With transition-state theory on rev-vdW-DF2//r²SCAN+rVV10 (no better than guessing on published processes), we obtain for the initial uptake of bis(2,4-dimethylpentadienyl)ruthenium with no inhibitor on clean ruthenium (0001) versus OH-terminated amorphous SiO<sub>2</sub> (4.1 OH/nm²) (at 10 Pa precursor) (remark: this method missed its lab check on sticking probabilities; first steps on ideal surfaces, not a film's selectivity; one patch of a glass that a learned potential made; the slab has a lower form; this approach missed its lab check on selectivity; uptake on Ru(0001) may be too high; uptake on SiO2 is rough) a log10(R_Ru(0001)/R_SiO<sub>2</sub>) for uptake at 150 °C of 9.5, a log10(R_Ru(0001)/R_SiO<sub>2</sub>) for uptake at 250 °C of 8.4 and a log10(R_Ru(0001)/R_SiO<sub>2</sub>) for uptake at 350 °C of 7.9.